Calculated properties

TlCa2AcSe4 (#10) by r2SCAN+rVV10 => formation energy -1.93 eV per atom
C10H12CuN2O8S2 (#14) by r2SCAN+rVV10 => electrons per atom (filled shells, N 2p) 3.6, band centre from the valence band top (filled shells, N 2p) -5.10 eV, electrons per atom (filled shells, H 1s) 0.6, band centre from the valence band top (filled shells, H 1s) -6.50 eV, electrons per atom (filled shells, Cu 3d) 9.3, band centre from the valence band top (filled shells, Cu 3d) -1.85 eV
Nd6WO12 (#148) by r2SCAN => nearest neighbours (W–O) 1.95 Å, nearest neighbours (Nd–O) 2.30 Å
C7H12N4O3S (#4) by r2SCAN+rVV10 => electrons per atom (filled shells, C 2p) 2.7, band centre from the valence band top (filled shells, C 2p) -5.25 eV, electrons per atom (filled shells, H 1s) 0.5, band centre from the valence band top (filled shells, H 1s) -7.20 eV, electrons per atom (filled shells, O 2p) 4.9, band centre from the valence band top (filled shells, O 2p) -4.21 eV
Sc6PdSe2 (#62) by r2SCAN => formation energy -1.04 eV per atom
Sc3Se4 (C2/m) by r2SCAN => elastic constant (C11) 99.1 GPa, elastic constant (C12) 37.7 GPa, elastic constant (C13) 31.5 GPa, elastic constant (C22) 126 GPa, elastic constant (C23) 23.3 GPa, elastic constant (C33) 123 GPa
Ce2RhIr (#11) by r2SCAN => absorption of a small sphere in water (400 to 700 nm) 9.4 μm²/μm³, absorption of a small sphere in water (700 to 1350 nm) 4.1 μm²/μm³
Ca2CuAu4Ga3 (#115) by r2SCAN => plasma frequency 5.60 eV, rms Fermi velocity 7.78 ×10⁵ m/s, resistivity times mean free path 12.6 ×10⁻¹⁶ Ω m², lowest plasma frequency 4.67 eV, highest plasma frequency 6.02 eV, resistivity times mean free path along best axis 10.6 ×10⁻¹⁶ Ω m²
LaRh6Ge3Sb (#187) by r2SCAN => field gradient Vzz (La) -6.74 ×10²¹ V/m², field gradient's asymmetry (La) 0.00, quadrupole coupling size (La) 33.6 MHz, highest NQR line (La) 7.20 MHz, field gradient Vzz (Ge) 7.69 ×10²¹ V/m², field gradient's asymmetry (Ge) 0.40
CaCr3(BO3)4 (#155) by r2SCAN+U => mean Bader basin volume (Ca) 11.7 Å³, mean Bader basin volume (Cr) 7.4 Å³, mean Bader basin volume (B) 1.5 Å³, mean Bader basin volume (O) 12.7 Å³
Ta2VRh (#123) by r2SCAN => resistivity times mean free path along worst axis 16.0 ×10⁻¹⁶ Ω m², spin polarisation of current -13 %
HoCuW2O8 (P2/c) by r2SCAN => mean Bader basin volume (Ho) 12.9 Å³, mean Bader basin volume (Cu) 11.1 Å³, mean Bader basin volume (W) 9.1 Å³, mean Bader basin volume (O) 12.8 Å³
Hf8C4N (#166) by r2SCAN => electrons per atom (filled shells, Hf 5d) 2.8, band centre from the Fermi level (filled shells, Hf 5d) -2.86 eV, electrons per atom (filled shells, C 2p) 3.3, band centre from the Fermi level (filled shells, C 2p) -3.70 eV, electrons per atom (filled shells, N 2p) 4.2, band centre from the Fermi level (filled shells, N 2p) -4.84 eV
Ba3CaAg2 (C2/m) by r2SCAN => plasma frequency 1.70 eV, rms Fermi velocity 2.42 ×10⁵ m/s, resistivity times mean free path 44.8 ×10⁻¹⁶ Ω m², lowest plasma frequency 1.56 eV, highest plasma frequency 1.82 eV, resistivity times mean free path along best axis 40.8 ×10⁻¹⁶ Ω m²
Li3In(PO4)2 (#12) by r2SCAN => electron mass (along b) 0.45 m_e, electron mass (at 11° from [101]) 0.67 m_e, electron mass (at 26° from c) 0.83 m_e
MgSO4 (magnesium sulfate) (#216) by HSE06 => theoretical band gap 7.06 eV
YScNiRh (#216) by r2SCAN => mean Bader basin volume (Y) 14.3 Å³, mean Bader basin volume (Sc) 11.2 Å³, mean Bader basin volume (Ni) 20.2 Å³, mean Bader basin volume (Rh) 25.9 Å³
Ir2MnAl (P4/mmm) by r2SCAN => nearest neighbours (Ir–Al) 2.61 Å, nearest neighbours (Ir–Mn) 2.61 Å
RbNaCeO3 (#11) by r2SCAN => distance to the next valence band 0.04 eV
NaPuSn2Te4 (#10) by r2SCAN+rVV10 => electron mass (along b) 6.5 m_e, electron mass (at 10° from [101]) 9.2 m_e, electron mass (at 12° from [10−1]) 30 m_e
K2NpPuTe4 (P2/m) by r2SCAN+rVV10 => site moments (Np) 3.83 μB, site moments (Pu) 5.01 μB
C14H12N2O (#2) by r2SCAN+rVV10 => mean Bader basin volume (C) 9.9 Å³, mean Bader basin volume (H) 6.2 Å³, mean Bader basin volume (O) 17.6 Å³, mean Bader basin volume (N) 17.6 Å³
Ca4La2Bi3O2 (I4/mmm) by r2SCAN+rVV10 => states at the Fermi level per eV per atom of its element (Ca 3d) 0.064, states at the Fermi level per eV per atom of its element (La 5d) 1.08, states at the Fermi level per eV per atom of its element (La 4f) 0.12, states at the Fermi level per eV per atom of its element (Bi 6s) 0.002, states at the Fermi level per eV per atom of its element (Bi 6p) 0.038, states at the Fermi level per eV per atom of its element (O 2p) 0.040
Ag4Zn (Immm) by r2SCAN => plasma frequency 8.56 eV, rms Fermi velocity 13.6 ×10⁵ m/s, resistivity times mean free path 9.43 ×10⁻¹⁶ Ω m², lowest plasma frequency 8.43 eV, highest plasma frequency 8.81 eV, resistivity times mean free path along best axis 8.99 ×10⁻¹⁶ Ω m²